Calculated properties

## TaMoSe4 in Cm, two-dimensional (2D) nanosheet, 1 layer
r2SCAN+D3(BJ) results
IP: 5.56 eV

## Sc3NO3 in P2_1/m, (010) facet, 4.7 Å film
DFT-HSE06 results
IP: 5.67 eV

## LiH2N in C2/c, sheet, 2 layers
r2SCAN+D3(BJ) results
IP: 4.56 eV

## LiCl2 in P-1, (100) facet, 14.0 Å film
DFT-r2SCAN results
IP: 7.26 eV

## hashemite (barium chromate), (100) facet, 9.0 Å film
r2SCAN+rVV10+SOC results
IP: 5.97 eV

## CaSn2S3 in I4/mmm, (110) surface, 11.4 Å film
rev-vdW-DF2 results
IP: 4.53 eV

## InGaSSe in Pmn21, (100) surface, 11.7 Å film
PBEsol+D3 results
IP: 5.67 eV

## RbTlAu2I4 in I222, (001) facet, 4.3 Å film
DFT-r2SCAN results
IP: 6.17 eV